Simulation summary

Formula; Space group; Functional; Frequency of the most intense IR-active phonon [cm^-1]; Maximum IR mode intensity [km/mol]; ΣI_IR [km/mol]; Maximum polar LO phonon wavenumber [cm^-1]
PbTm₂Se₄; Pnma; r2SCAN+rVV10 and r2SCAN; 119; 376; 2169; 224